When the gas-phase insertion TiF4 + SiHCl → Ti(SiHClF)F3 is calculated with ωB97X-D3(BJ), the Hirshfeld atomic charge q(Ti) in the product is 0.66 e and the Hirshfeld atomic charge q(Si) in the product is 0.32 e.